Computed values

| Compound | Space group | System | Theory | Result |
|---|---|---|---|---|
| AcS | Fm-3m | - | r²SCAN+rVV10 | volume 28.0 Å³ per atom |
| MgPt₄In | I4/mmm | (001) surface | DFT (PBEsol) | work function 4.29 eV |
| Co₂BeSi | Fm-3m | (110) surface | r2SCAN meta-GGA | work function 5.17 eV |
| Ti4Pt15Bi | R-3m | - | r2SCAN meta-GGA | shear modulus 80 GPa; Young's modulus 211 GPa |
| Ta | Im-3m | (110) surface | RPBE | adsorption energy of whole N2 in RPBE -2.41 eV |
| RbNaCdTe₂ | Cmc2₁ | - | r²SCAN+rVV10 | net moment 0.00 μB per atom |
| Ca₄ZnO₅ | I4 | - | r²SCANh | volume 13.0 Å³ per atom |
| HgCd₃Te₂Se₂ | Pmn2₁ | - | r²SCAN+rVV10 | shear modulus 13 GPa; Young's modulus 36 GPa |